a-InGaZnO4 (low density, 5.24 g/cc), In atom (bonded to 5 O; 3.75 Å from the defect) at an O vacancy holding one H (charge -1; as H on metal; the missing O was bonded to 2 Ga and 1 Zn; nearest metals Ga at 1.7 Å, Ga at 1.8 Å, Zn at 3.1 Å, Zn at 3.3 Å and In at 3.4 Å) / HSE06 on r2SCAN geometries (remark: such values missed their lab check, which had only other elements; a learned potential made the glass; metals trap two of the electrons, and in HSE06 such forms are almost never as stable as charge +1) / quadrupole coupling constant C_Q of ¹¹⁵In: 98 MHz
amorphous In-Ga-Zn oxide (In:Ga:Zn = 2:1:1), In atom (bonded to 6 O at 2.08 to 2.34 Å), defect-free, quenched sample 2 / HSE06 on r2SCAN geometries (remark: such values missed their lab check, which had only other elements; a learned potential made the glass) / quadrupole coupling constant C_Q of ¹¹⁵In: -175 MHz
amorphous In-Ga-Zn oxide (In:Ga:Zn = 10:1:1), In atom (bonded to 5 O; 2.73 Å from the defect) at an O vacancy holding one H (charge +1; as H on metal; the missing O was bonded to 4 In; nearest metals In at 2.0 Å, In at 2.3 Å, In at 2.6 Å, In at 2.7 Å and Ga at 3.4 Å) / HSE06 on r2SCAN geometries (remark: such values missed their lab check, which had only other elements; a learned potential made the glass) / quadrupole coupling constant C_Q of ¹¹⁵In: 383 MHz
amorphous indium gallium zinc oxide with an atomic ratio of In:Ga:Zn = 1:2:1, In atom (bonded to 4 O at 1.98 to 2.14 Å), defect-free, quenched sample 2 / r²SCAN (remark: such values missed their lab check, which had only other elements; a learned potential made the glass) / quadrupole coupling constant C_Q of ¹¹⁵In: -345 MHz / EFG asymmetry parameter η: 0.50
amorphous indium gallium zinc oxide with an atomic ratio of In:Ga:Zn = 3:1:2, In atom (bonded to 5 O; to 6 O without the defect; 2.45 Å from the defect) at an O vacancy (charge +2; the missing O was bonded to 4 In; nearest metals In at 2.0 Å, In at 2.3 Å, In at 2.4 Å, In at 2.4 Å and Ga at 3.3 Å) / r²SCAN (remark: such values missed their lab check, which had only other elements; a learned potential made the glass; includes a lasting rearrangement of the glass) / quadrupole coupling constant C_Q of ¹¹⁵In: 178 MHz / EFG asymmetry parameter η: 0.73
amorphous In-Zn oxide (In:Zn = 2:1), In atom (bonded to 5 O; 3.97 Å from the defect) at an O vacancy (charge 0; the missing O was bonded to 3 In; nearest metals In at 1.7 Å, In at 1.8 Å, In at 2.8 Å, In at 3.3 Å and In at 3.7 Å) / HSE06 on r2SCAN geometries (remark: such values missed their lab check, which had only other elements; a learned potential made the glass; the sign means little, as η is near 1) / quadrupole coupling constant C_Q of ¹¹⁵In: 216 MHz
In2O3 in the amorphous state, In atom (bonded to 6 O; 3.76 Å from the defect) at interstitial H (charge -1; as H on metal; nearest metals In at 1.9 Å, In at 2.0 Å, In at 2.9 Å, In at 3.1 Å and In at 3.1 Å) / LAK on r2SCAN geometries (remark: such values missed their lab check, which had only other elements; a learned potential made the glass; usually not the lowest form at this charge) / quadrupole coupling constant C_Q of ¹¹⁵In: 183 MHz
a-In-Ga-O (cation ratio In:Ga = 3:1), In atom (bonded to 6 O; 2.59 Å from the defect) at interstitial H (charge -1; as a hydroxyl; nearest metals Ga at 2.5 Å, Ga at 2.5 Å, In at 2.5 Å, In at 2.6 Å and In at 2.7 Å) / HSE06 on r2SCAN geometries (remark: such values missed their lab check, which had only other elements; a learned potential made the glass; metals trap two of the electrons, and in HSE06 such forms are almost never as stable as charge +1) / quadrupole coupling constant C_Q of ¹¹⁵In: -207 MHz
amorphous indium gallium zinc oxide with an atomic ratio of In:Ga:Zn = 3:1:1, In atom (bonded to 5 O at 1.99 to 2.51 Å), defect-free, quenched sample 3 / r2SCAN with semicore states (remark: such values missed their lab check, which had only other elements; a learned potential made the glass) / quadrupole coupling constant C_Q of ¹¹⁵In: -428 MHz
amorphous In-Ga oxide (In:Ga = 1:1), In atom (bonded to 5 O at 2.03 to 2.31 Å), defect-free, quenched sample 4 / r2SCAN with semicore states (remark: such values missed their lab check, which had only other elements; a learned potential made the glass) / quadrupole coupling constant C_Q of ¹¹⁵In: -392 MHz
amorphous indium gallium zinc oxide with an atomic ratio of In:Ga:Zn = 2:2:1, In atom (bonded to 6 O at 2.10 to 2.29 Å), defect-free, quenched sample 3 / HSE06 on r2SCAN geometries (remark: such values missed their lab check, which had only other elements; a learned potential made the glass; the sign means little, as η is near 1) / quadrupole coupling constant C_Q of ¹¹⁵In: 155 MHz
amorphous In-Ga-Zn oxide (In:Ga:Zn = 4:2:3), In atom (bonded to 4 O; to 5 O without the defect; 3.74 Å from the defect) at an O vacancy (charge +2; the missing O was bonded to 2 In, 1 Ga and 1 Zn; nearest metals Zn at 2.0 Å, In at 2.3 Å, In at 2.4 Å, Ga at 2.5 Å and Ga at 2.7 Å) / HSE06 on r2SCAN geometries (remark: such values missed their lab check, which had only other elements; a learned potential made the glass) / quadrupole coupling constant C_Q of ¹¹⁵In: 185 MHz
amorphous In-Zn oxide (In:Zn = 1:1), In atom (bonded to 6 O at 2.14 to 2.32 Å), defect-free, quenched sample 3 / LAK on r2SCAN geometries (remark: such values missed their lab check, which had only other elements; a learned potential made the glass) / quadrupole coupling constant C_Q of ¹¹⁵In: -101 MHz
a-In-Zn-O (cation ratio In:Zn = 1:3), In atom (bonded to 5 O; to 6 O without the defect; 2.66 Å from the defect) at an O vacancy (charge 0; the missing O was bonded to 3 In and 1 Zn; nearest metals In at 2.0 Å, In at 2.0 Å, In at 2.7 Å, Zn at 2.7 Å and Zn at 2.9 Å) / LAK on r2SCAN geometries (remark: such values missed their lab check, which had only other elements; a learned potential made the glass; it may ionize in a larger cell) / quadrupole coupling constant C_Q of ¹¹⁵In: 248 MHz
amorphous indium gallium zinc oxide with an atomic ratio of In:Ga:Zn = 2:3:1, In atom (bonded to 6 O; 3.92 Å from the defect) at an O vacancy (charge 0; the missing O was bonded to 1 In, 1 Ga and 1 Zn; nearest metals Ga at 1.4 Å, Zn at 2.0 Å, In at 2.0 Å, In at 3.3 Å and Zn at 3.4 Å) / r²SCAN (remark: such values missed their lab check, which had only other elements; a learned potential made the glass) / quadrupole coupling constant C_Q of ¹¹⁵In: -223 MHz / EFG asymmetry parameter η: 0.32
amorphous In-Ga-Zn oxide (In:Ga:Zn = 1:1:2), In atom (bonded to 6 O at 2.06 to 2.44 Å), defect-free, quenched sample 4 / r2SCAN with semicore states (remark: such values missed their lab check, which had only other elements; a learned potential made the glass) / quadrupole coupling constant C_Q of ¹¹⁵In: 231 MHz
amorphous indium gallium zinc oxide with an atomic ratio of In:Ga:Zn = 4:1:1, In atom (bonded to 5 O and 1 H; to 6 O without the defect; 1.93 Å from the defect) at an O vacancy holding one H (charge -1; as H on metal; the missing O was bonded to 2 In and 2 Ga; nearest metals Ga at 1.8 Å, Ga at 2.2 Å, In at 2.3 Å, In at 2.3 Å and Ga at 3.4 Å) / r²SCAN (remark: such values missed their lab check, which had only other elements; a learned potential made the glass; the structure isn't a minimum in HSE06; it may ionize in a larger cell; metals trap two of the electrons, and in HSE06 such forms are almost never as stable as charge +1) / quadrupole coupling constant C_Q of ¹¹⁵In: 169 MHz / EFG asymmetry parameter η: 0.86
amorphous In-Ga oxide (In:Ga = 1:2), In atom (bonded to 6 O; 3.96 Å from the defect) at an O vacancy holding one H (charge -1; as H on metal; the missing O was bonded to 1 In and 3 Ga; nearest metals In at 2.0 Å, Ga at 2.1 Å, Ga at 2.2 Å, Ga at 2.4 Å and Ga at 3.2 Å) / HSE06 on r2SCAN geometries (remark: such values missed their lab check, which had only other elements; a learned potential made the glass; metals trap two of the electrons, and in HSE06 such forms are almost never as stable as charge +1; the sign means little, as η is near 1) / quadrupole coupling constant C_Q of ¹¹⁵In: 224 MHz
amorphous In-Ga-Zn oxide (In:Ga:Zn = 2:1:2), In atom (bonded to 6 O at 2.14 to 2.37 Å), defect-free, quenched sample 4 / HSE06 on r2SCAN geometries (remark: such values missed their lab check, which had only other elements; a learned potential made the glass) / quadrupole coupling constant C_Q of ¹¹⁵In: 161 MHz
amorphous In-Zn oxide (In:Zn = 5:1), In atom (bonded to 6 O; 2.56 Å from the defect) at interstitial H (charge -1; as a hydroxyl; nearest metals In at 2.4 Å, In at 2.6 Å, In at 2.6 Å, In at 2.9 Å and In at 3.0 Å) / HSE06 on r2SCAN geometries (remark: such values missed their lab check, which had only other elements; a learned potential made the glass; it may ionize in a larger cell; metals trap two of the electrons, and in HSE06 such forms are almost never as stable as charge +1; includes a lasting rearrangement of the glass; the sign means little, as η is near 1) / quadrupole coupling constant C_Q of ¹¹⁵In: 181 MHz